Computed values

Formula; Case; Method; Remark; Segregation energy from the same defect in bulk TiSi2 (negative if bound) [eV]
diffusion of the pair of substitutional As and a vacancy on Si sites along the (101) twin boundary in C54 TiSi2; axes labelled shortest to longest as a, b, c; RPBE; not checked against measurements; -1.12